A Si atom (bonded to 3 O at 1.56 to 1.57 Å and 1 C at 2.00 Å; bonded to the added C; 3.9 Å into the amorphous SiO2 from the interface) at interstitial C (charge +2; 5.2 Å into the amorphous SiO2 from the interface) in a stack of SiO2-covered 4H-SiC(1-100) was studied in hybrid DFT (HSE06) (remark: one small model of the interface; atoms move off their sites), where its q_IAO(Si) in the ground state equals 1.77 e.